Calculated properties

Formula & Theory & ΔEf referenced to the same atom in the Si crystal [eV] & Energy difference for the hop (final minus initial) [eV] \\
\hline
Si hopping along Si⁴⁺-O-Si⁴⁺ in amorphous SiO2 with an oxygen vacancy (across 27: Si-O-Si 132°) at -5.0% strain & HSE06 & 2.83 & -0.372 \\
Ge hopping along Si⁰-Si²⁺-O at a Si(110)/SiO2 interface, model D (entry 25: Si-Si 2.35 Å, Si-O-Si 134°) & PET-MAD (a learned potential) & 2.28 & 1.28 \\
Si⁰→Si²⁺→O migration step of As in the Si(111)/SiO₂ interface structure (entry 8 of model A, with Si–Si = 2.41 Å and ∠(Si–O–Si) = 130°) & HSE06 (CP2K, on a learned potential's structure) & 1.39 & 1.24 \\
oxygen diffusion via Si⁰–Si²⁺–NH, with NH on one O site, in SiO₂/Si(111) interface model A (entry 71: d(Si–Si) = 2.41 Å, ∠Si–O–Si = 148°) at strain ε = -3.0% & r²SCAN (CP2K, on a learned potential's structure, mesh: 2) & -1.14 & 3.87 \\